Simulation summary

Q: What does PBEsol on r2SCAN geometries give for nickel impurity atoms dissolved in titanium (P6_3/mmc) (remark: the same calculation in r2SCAN missed its lab check)?
A: The Q_int (equilibrium, from the most stable site) is 1.35 eV.

Q: What does PBEsol on r2SCAN geometries give for tantalum impurity atoms dissolved in iridium oxide (P4_2/mnm) (Δμi ≤ 0 and vacancy E_f ≥ 0 as the only bounds on the rich limits, no limits from other compounds) (remark: not checked against measurements; this route is in doubt)?
A: The Ir-rich equilibrium activation enthalpy of interstitial diffusion, with its most stable site as the zero of energy is 7.01 eV and the O-rich equilibrium activation enthalpy of interstitial diffusion, with its most stable site as the zero of energy is 9.67 eV.